DFT results

PET-OMAD-S (machine-learned potential) gives SnHfSiO6 (No. 3) (uniaxial strain ∥ [010]: +1.5%) an elastic strain energy of 0.562 meV atom⁻¹ and a σ (uniaxial, tension positive) of 0.596 GPa. SevenNet-0 (machine-learned potential) gives Sn3SiO8 (No. 65) (uniaxial strain ∥ [001]: +3%) an elastic strain energy of 9.032 meV atom⁻¹ and a σ (uniaxial, tension positive) of 8.371 GPa. non-SCC DFTB (tight binding) gives β-quartz silicon dioxide (uniaxial strain ∥ [1-100]: -4.5%) an elastic strain energy of 9.783 meV atom⁻¹ and a σ (uniaxial, tension positive) of -5.106 GPa. PET-OMat-S (machine-learned potential) predicts that HfMo2N3 (P63/mmc) (+1% biaxial strain in the (11-20) plane) has an elastic strain energy of 4.236 meV atom⁻¹ and a mean in-plane stress σ∥ (positive = tensile) of 6.171 GPa. optB86b-vdW gives hexagonal diamond Si (P63/mmc) (+4.5% biaxial strain in the (0001) plane) an elastic strain energy of 52.48 meV atom⁻¹ and a mean in-plane stress σ∥ (positive = tensile) of 8.514 GPa. PBE+D3(BJ) predicts that α-SnO (P4/nmm) (+1.6% biaxial strain in the (001) plane) has an elastic strain energy of 4.105 meV atom⁻¹ and a mean in-plane stress σ∥ (positive = tensile) of 2.493 GPa. PBE+SOC predicts that NiAs-type barium monoxide (No. 194) (+1% equibiaxial strain in (0001)) has an elastic strain energy of 2.120 meV atom⁻¹ and a mean in-plane stress σ∥ (positive = tensile) of 1.595 GPa. LDA gives yttrium scandium tantalum oxide (YScTa2O8) (No. 5) (under +6.75% shear between [100] and [010]) an elastic strain energy of 10.87 meV atom⁻¹ and a σ_shear of 4.580 GPa. SevenNet-0 (machine-learned potential) gives InAlZnO4 (R3m) (+1% biaxial strain in the (0001) plane) an elastic strain energy of 1.761 meV atom⁻¹ and a mean in-plane stress σ∥ (positive = tensile) of 2.399 GPa. rVV10 predicts that WMo3Te8 (P-6m2) (-2% uniaxial strain along [11-20]) has an elastic strain energy of 3.736 meV atom⁻¹ and a σ (uniaxial, tension positive) of -2.304 GPa. PET-MAD-S 1.6 (machine-learned potential) gives W3Ge2Si4 (No. 42) (+1.6% biaxial strain in (010), no Poisson relaxation) an elastic strain energy of 10.77 meV atom⁻¹ and a mean in-plane stress σ∥ (positive = tensile) of 7.558 GPa. GFN1-xTB (tight binding) predicts that PtS2 (P-3m1) (+1% biaxial strain in the (0001) plane) has an elastic strain energy of 0.288 meV atom⁻¹ and a mean in-plane stress σ∥ (positive = tensile) of 0.378 GPa. SevenNet-l3i5 (machine-learned potential) predicts that Sn2Al (I4/mmm) (-4.5% uniaxial strain along [110]) has an elastic strain energy of 1.400 meV atom⁻¹ and a σ (uniaxial, tension positive) of -0.362 GPa. GGA-PBE gives Pd5Hg intermetallic (No. 156) (+0.5% equibiaxial strain in (11-20)) an elastic strain energy of 0.425 meV atom⁻¹ and a mean in-plane stress σ∥ (positive = tensile) of 0.795 GPa. GGA-PBE predicts that Sn3GeSi (R3m) (-3% biaxial strain in the (0001) plane, other dimensions held) (remark: doubtful) has an elastic strain energy of 21.37 meV atom⁻¹. MACE-MPA-0 (machine-learned potential) gives Mg4ZnCdO6 (Pm) (-0.5% biaxial strain in the (001) plane) an elastic strain energy of 0.506 meV atom⁻¹ and a mean in-plane stress σ∥ (positive = tensile) of -1.575 GPa. PET-OMat-S (machine-learned potential) gives lithium tantalum niobium oxide (Li2TaNbO6) (No. 148) (-2% equibiaxial strain in (0001)) an elastic strain energy of 6.630 meV atom⁻¹ and a mean in-plane stress σ∥ (positive = tensile) of -4.931 GPa. PET-OMAD-S (machine-learned potential) predicts that Ag2CuSn intermetallic (No. 11) (+4.5% equibiaxial strain in (100)) has an elastic strain energy of 17.16 meV atom⁻¹ and a mean in-plane stress σ∥ (positive = tensile) of 3.566 GPa. GGA-PBEsol gives silver thallium iodide (AgTlI2) (No. 140) (+1% biaxial strain in (001), no Poisson relaxation) an elastic strain energy of 0.952 meV atom⁻¹ and a mean in-plane stress σ∥ (positive = tensile) of 0.480 GPa. PET-OMAD-S (machine-learned potential) gives CdHgSSe (R3m) (-4.5% biaxial strain in the (0001) plane) an elastic strain energy of 30.48 meV atom⁻¹ and a mean in-plane stress σ∥ (positive = tensile) of -4.115 GPa. PET-MAD-S 1.6 (machine-learned potential) gives potassium tin sulfide (K4SnS4) (No. 215) (+1.5% biaxial strain in (001), no Poisson relaxation) an elastic strain energy of 2.079 meV atom⁻¹ and a mean in-plane stress σ∥ (positive = tensile) of 0.686 GPa. rSCAN gives Pt8GeSi3 (No. 10) (+1% equibiaxial strain in (001)) (remark: doubtful: it includes the strain energy of another functional's geometry) an elastic strain energy of 0.269 meV atom⁻¹. PET-OMat-S+D3(BJ) (machine-learned potential) gives ZrSiC2 (P63mc) (+1% biaxial strain in the (0001) plane) an elastic strain energy of 2.496 meV atom⁻¹ and a mean in-plane stress σ∥ (positive = tensile) of 2.972 GPa. MACE-MPA-0 (machine-learned potential) predicts that indium gallium aluminum oxide (InGaAl2O6) (No. 8) (+3% equibiaxial strain in (010)) has an elastic strain energy of 18.88 meV atom⁻¹ and a mean in-plane stress σ∥ (positive = tensile) of 8.628 GPa.